DFT results

Compound	Symmetry	System	Theory	Volume per atom [A^3/atom]
yttrium gallium selenide Y<sub>3</sub>GaSe<sub>2</sub>	Immm, #71	biaxially strained by -2% in the (001) plane	hybrid DFT (HSE06)	23.9